Q: What does PBE give for RuCoNiSi6 (Imm2) (+1% biaxial strain in the (001) plane, other dimensions held)?
A: The density of states N(E) averaged over approximately EF ± 0.2 eV is 0.403 states/eV per atom, the energy relative to the unstrained structure is 3.053 meV per atom and the direction-averaged in-plane stress σip (positive for tension) is 3.449 GPa.

In the lab, unstrained Mn0.5Cr0.5O2 (alloy, orthorhombically distorted rutile, CaCl2 type, Pnnm) shows a saturation moment per atom of 0.107 μB.
Q: What does LDA give for CrMnO4 (Cmmm) (+2.4% uniaxial strain along [001])?
A: The net magnetic moment μ is 0.41 μ_B/atom.